Calculated properties

Si₂N₂O (space group Cmc2₁), substitutional boron on the silicon site adjacent to substitutional boron on the silicon site, minimum-energy configuration at every charge state / HSE (remark: the pair may not be bound; the supercell may bias an open shell's anisotropy; not checked against measurements) / (-1/-2) charge transition level above the VBM at -1.5% hydrostatic volume change: 2.557 eV / (-1/-2) charge transition level above the VBM at +1.5% hydrostatic volume change: 2.475 eV / (-1/-2) charge transition level above the VBM at -2% biaxial strain in the (001) plane: 2.692 eV / (-1/-2) charge transition level above the VBM at +2% biaxial strain in the (001) plane: 2.404 eV / CTL (-1/-2) referenced to the valence band edge at -1% strain, uniaxial loading along [100]: 2.563 eV / CTL (-1/-2) referenced to the valence band edge at +1% strain, uniaxial loading along [100]: 2.460 eV
NiAl (space group Pm3̄m), one excess Al atom, on a Ni site, having kicked out the Ni atom / r²SCAN (remark: a host atom left its site as it relaxed; may depend on the cell's size) / point-defect relaxation volume from a 216-site supercell calculation: 26.4 Å3 / distance from the point-defect atom to the closest nickel atom: 2.25 Å / Bader net charge of the aluminum atom forming the defect: 0.93 e
4H-SiC (space group P63mc), F on C's site next to Ga on Si's site, 4H polytype, charge +1, spin 1/2, on the hexagonal site of Si and the quasi-cubic site of C, about C1 symmetry, nucleus: Si with 3 C at 1.85 to 1.86 Å, with the most spin / r2SCAN on HSE06 geometries (remark: this charge is never the stable one; the isotropic part lacks core polarization) / isotropic part of the ²⁹Si hyperfine tensor: -308 MHz / axial spin-dipolar term b of the ²⁹Si A-tensor (A∥ = a_iso + 2b): -56.4 MHz
water attack on cluster-modeled V₂O₅ (VO(OH)₂-OVO(OH)₂) with V-O bond rupture in aqueous solution, hydrolysis in pure water, 3 additional explicit water molecules / ωB97M-V/SMD//B3LYP-D4 (remark: this method missed its lab check; the metal has fewer neighbors than in many solids, so may react far more easily than its film; the metal may hold too few waters; ωB97M-V's barriers on metals are below measured ones; forms with a further bridge, which can be much lower, were left out) / gas-phase electronic contribution to ΔG‡ at 25 °C: 18.0 kJ mol⁻¹ / continuum solvation contribution to ΔG‡ at 25 °C: -45.9 kJ mol⁻¹ / thermal enthalpy contribution to the Gibbs free energy of activation at 25 °C: -5.0 kJ mol⁻¹
otherwise H-covered Si(111), band of the antisymmetric Ge-H stretch of GeH3 bonded to Si (4 modes per cell) at the reacting site after the step Ge2H6(g) → GeH3* + GeH3* (at two neighbouring top atoms (bare Si and bare Si)), 1.2 nm² cell / GGA-PBEsol (remark: not checked against measurements; the product may have lower forms) / IR intensity per cell with the field normal to the surface: 1.2 km/mol
bilayer of PtSSe (Se-Pt-S from the bottom) on PtSSe (S-Pt-Se from the bottom) in AbC AbC stacking, stacking notation starts at the bottom, capitals mark anions / r2SCAN+rVV10 (remark: not checked against measurements) / interlayer distance between facing atomic planes: 3.080 Å / ω_shear (rigid layers): 16.0 cm⁻¹ / wavenumber of the rigid-layer breathing mode: 22.1 cm⁻¹
C-type Y₂O₃, substitutional silicon on the yttrium site adjacent to substitutional nitrogen on the oxygen site, charge +3, spin 1/2, on the Y site with 6 O at a mean 2.28 Å, about C1 symmetry, nucleus: N with 1 O at 1.38 Å, 1 Si at 1.81 Å and 1 Y at 2.48 Å, part of the defect and with the most spin / DD-PBE0 on HSE06 geometries / isotropic hyperfine parameter A_iso of ¹⁴N: 33.3 MHz / axial part b of the ¹⁴N hyperfine interaction (A∥ = a_iso + 2b): 38.9 MHz / ¹⁴N quadrupole coupling constant e²qQ/h: -5.50 MHz / net spin within the atom's Voronoi cell: 0.743 electrons
monoclinic HfO2 (space group P21/c), F on O's site next to La on Hf's site, charge -2, on the O site with 3 Hf at 2.04 to 2.14 Å, atom: Hf with 1 F at 2.07 Å and 6 O at 2.11 to 2.29 Å, 2.1 Å from the defect / HSE06 ΔSCF on r2SCAN geometries (remark: such values missed their lab check, which had only other elements; the frozen core may make Hf's shifts 10 to 20% too large) / Hf 4f XPS chemical shift relative to the defect-free host: -1.49 eV
gaseous i-Si4H10, name: isotetrasilane / binary-encounter-Bethe (BEB) theory on G0W0 levels//ωB97X-D3(BJ) (remark: not checked against measurements) / σ_ion (total, electron impact, 12 eV): 0.780 Å² / σ_ion (total, electron impact, 15 eV): 3.68 Å² / σ_ion (total, electron impact, 20 eV): 8.69 Å² / σ_ion (total, electron impact, 30 eV): 14.9 Å² / σ_ion (total, electron impact, 50 eV): 18.3 Å² / σ_ion (total, electron impact, 70 eV): 18.1 Å²
ZrN (space group Fm-3m), Rh migration by the vacancy mechanism, on N's site, paired with a vacancy of N / r²SCAN (remark: not checked against measurements; activation energies built on it missed their lab check) / migration barrier in all three dimensions: 3.31 eV / highest saddle-point energy for solute jumps, relative to the most stable solute–vacancy pair: 2.25 eV
SiO2 (space group P41212), α-cristobalite structure, in tension along [001], other stresses relaxed / r²SCAN / elastic strain energy per atom under a tensile strain of 1%: 0.2 meV atom⁻¹ / elastic strain energy per atom under a tensile strain of 2.5%: 1.2 meV atom⁻¹
amorphous In-Zn-O with In:Zn = 1:5, Zn atom (bonded to 4 O; 2.04 Å from the defect) at an O vacancy (charge 0; the missing O was bonded to 4 Zn; nearest metals Zn at 1.6 Å, Zn at 1.7 Å, Zn at 1.8 Å, Zn at 2.0 Å and Zn at 3.4 Å) / r²SCAN (remark: not checked against measurements; a learned potential made the glass; with the core hole its sign may differ) / Zn 1s binding energy shift in the initial-state approximation, relative to the Zn mean in the pristine film: 0.48 eV / Zn 1s binding energy shift in the initial-state approximation, relative to the same atom without the defect: 0.14 eV